Calculated properties

At the rev-vdW-DF2 level, the reaction IrCp(CO)2* + O* → Ir(cyclo[CCHCHCHCH])(CO)2* + OH* on Ir(111) precovered with 7.4 O per nm² (1.61 nm² cell) (remark: this method missed its lab check on clean surfaces' barriers) shows a barrier height from the separately adsorbed reactants of 1.80 eV. According to optB88-vdW//rev-vdW-DF2, the ALD surface step H2* + O* → OH* + H* on Ru(10-15) with 8.9 nm⁻² of preadsorbed O (1.35 nm² of surface per periodic cell) (remark: the same calculation in rev-vdW-DF2 missed its lab check on clean surfaces' barriers; the layer rearranges into a higher form than its reference, and a lower one may exist; the search may have missed a lower arrangement of the layer) has a barrier height from the separately adsorbed reactants of 0.54 eV.